Calculated properties

tetragonal RhZrMg in P4/nmm, No. 129
functional: LDA
average DOS within approximately ±0.4 eV of the Fermi level: 0.622 states/eV per atom

Nb6CuAg3 in Amm2
functional: HSE06
average DOS within approximately ±0.4 eV of the Fermi level: 0.484 states/eV per atom
energy of mixing ΔE_mix (reference states: Nb3Cu2 and Nb3Ag2, both in space group I4/mmm): 12.71 meV per atom

Ga3NPAs in Cm
functional: PBEsol
average DOS within approximately ±0.4 eV of the Fermi level: 0.034 states/eV per atom

AlPt in Pmma, on the lattice of CoPt
functional: TM
average DOS within approximately ±0.4 eV of the Fermi level: 0.272 states/eV per atom

orthorhombic Pt2MnTa in Fmmm, No. 69
functional: rev-vdW-DF2
average DOS within approximately ±0.4 eV of the Fermi level: 0.636 states/eV per atom
spin polarisation near the Fermi level: -27.47 %
highest spin magnetic moment among all atomic sites: 2.858 Bohr magnetons

Zr3Nb2WN6 in P3m1
functional: HSE06
average DOS within approximately ±0.4 eV of the Fermi level: 0.279 states/eV per atom

Ag3AlB8 in P6/mmm, on the lattice of Mg3AlB8
functional: PBEsol
average DOS within approximately ±0.4 eV of the Fermi level: 0.242 states/eV per atom

trigonal Pt3SnZrSe10 in P3m1, No. 156, 1.5 GPa
functional: LDA
average DOS within approximately ±0.4 eV of the Fermi level: 0.222 states/eV per atom